At the PBEsol level, Sc2Co2MnCuGe4 (C222, no. 21) shows a cell volume per atom of 14.8 A^3/atom. At the r²SCAN+D3(BJ) level, Sn4TiS4Se6 (P3m1, no. 156) shows a cell volume per atom of 24.2 A^3/atom.